Calculated properties

We ran PBEsol on a Ce_V center in CaV₂O₅ (space group Pmmn) (1-in-8 replacement) and found that its unit-cell parameter a is 3.617 Å, its length of lattice vector b is 11.31 Å, its unit cell dimension c is 4.873 Å, its average distance from the dopant site to its nearest neighbor is 2.009 Å and its relative change in mean atomic volume is 1.562 %.